crystal, system, theory, remark, average length of the bonds undergoing the stretching vibration [Å], Cartesian harmonic force constant k coupling the two atoms along their bond [eV/Å²]
α-cristobalite SiO2(101) with 4.9 single silanols per nm², "band of the Si-O stretch of OH bonded to Hf and Si (one mode per cell) at the reacting site after the step O-H* + Hf(OEt)4 → O-Hf(OEt)3* + EtOH, 1.6 nm² cell", r2SCAN+rVV10, the product may have lower forms, 1.648, 22.6